First-principles data

Experiment gives In (I4/mmm) a cohesive energy of 58 kcal/mol (298 K). Experiment gives In (face-centred tetragonal, I4/mmm) a density of 7.31 g/cm³ (293 K). With r2SCAN+rVV10, we obtain for In (Pm-3n) a density ρ of 7.23 g/cm³, a signed distance to the hull of all other phases (positive above) of 49 meV/atom, a crystal binding energy relative to isolated atoms of 2.60 eV/atom and a DOS(E_F) of 0.44 per eV per atom.

With DFT-PBEsol, we obtain for orthorhombic Sc5As2 (Cmcm, #63) a density ρ of 4.49 g/cm³, a signed distance to the hull of all other phases (positive above) of 40 meV/atom and a DOS(E_F) of 1.04 per eV per atom.